DFT results

According to DD-RSH-CAM, Asᵢ in rock-salt lead sulphide (remark: the guest may have taken a host atom's site) has a nearest-neighbour distance dNN of As (neighbour: S), charge +3 of 2.22 Å.

According to LAK on r2SCAN geometries, a Ga atom (with a share of the trapped electrons; neighbours O at 1.90, 1.91 and 1.92 Å; nearest metal Ga at 2.55 Å; 1.57 Å from the defect) at an O vacancy (charge 0; the missing O was bonded to 2 In and 2 Ga; nearest metals Ga at 1.6 Å, Ga at 1.7 Å, In at 2.6 Å, In at 2.8 Å and Ga at 3.4 Å) in amorphous InGaO_x (In/Ga = 2/1) (remark: such values missed their lab check; a learned potential made the glass; includes a lasting rearrangement of the glass; the sign means little, as η is near 1) has a ⁷¹Ga NMR quadrupolar coupling parameter C_Q of -14.4 MHz and a quadrupole asymmetry parameter η of 0.94.

According to HISS, an S vacancy complexed with NH near the amorphous Al₂O₃/monolayer MoS₂ interface (within 1L MoS₂, 1.5 Å away from interface no. 1) (remark: one site in one model; the passivant doesn't stay bonded at the defect; the same calculation in HSE06 missed its lab check) has an energy separation from the monolayer MoS₂ VBM up to the (+2/+1) transition level of 0.03 eV, an energy separation from the monolayer MoS₂ VBM up to the (+2/0) transition level of 0.15 eV and an energy separation from the monolayer MoS₂ VBM up to the (+1/0) transition level of 0.26 eV.

At the PBEsol ΔSCF on r2SCAN+rVV10 geometries level, a Si atom (in C5H16NSi, which has no bond to the surface; bonded to 3 C and N) of reacted SiMe3(NMe2) (turned into C5H16NSi (with H from the slab, with no bond to the surface)) on amorphous Ta₂O₅ with 4.7 OH groups/nm² (surface concentration Γ = 0.79 nm⁻²) (remark: not checked against measurements; one small patch, and a learned potential made the glass; the surface is metastable, as it has a lower form; other products may be lower) shows a Si 2p3/2 core-electron binding energy shift (ΔCEBE) from Si attached to N and 3 C in an isolated Me3SiNMe2 molecule of 0.55 eV.

At the r2SCAN ΔSCF on r2SCAN+rVV10 geometries level, a C atom (bonded to O and Ru, and to 3 W of the surface) of intact adsorbed RuCpEt(CO)2 on clean (110) surface of tungsten (surface concentration Γ = 0.88 nm⁻²) (remark: its lab check passed, but had no case like this) shows a C 1s core-level binding energy (CLBE, Fermi-level reference, aligned to one measured peak) of 284.63 eV.

At the HSE06 on r2SCAN geometries level, an O atom (bonded to 3 In and 1 Zn; 4.00 Å from the defect) at interstitial H (charge +1; as a hydroxyl; nearest metals In at 2.5 Å, In at 2.6 Å, Ga at 2.6 Å, Zn at 2.7 Å and In at 2.7 Å) in amorphous In-Ga-Zn oxide (In:Ga:Zn = 2:1:3) (remark: such values missed their lab check; a learned potential made the glass) shows a C_Q (e²qQ/h) of ¹⁷O of 2.44 MHz.

According to TASK on r2SCAN+rVV10 geometries, a polar Pca2_1 Hf₀.₅Zr₀.₅O₂(001) slab between the (110) faces of two tungsten electrodes shorted together (8 cation planes thick, ordered alloy, bcc W strained to fit the film, abrupt single-domain model, polarization counted from cubic fluorite, with Al in place of all the outermost cations and 1/2 O removed for each outermost cation at its top interface, at the top electrode) (remark: the same calculation in r2SCAN+rVV10 missed its lab check; includes any change in the interface's bonding) has an electron barrier with polarization pointing away from the electrode minus that with it pointing toward the electrode of 0.98 eV.

According to r2SCAN+rVV10, layered hexagonal (held flat) Al0.67Sc0.33N with Y on 16.7% of the cation sites (clamped to the wurtzite phase's (0001) plane at -2% biaxial strain, one quasi-random Al24Sc16Y8N48 cell) (remark: not checked against measurements) has an a-axis lattice constant of 3.336 Å and a c of 4.660 Å.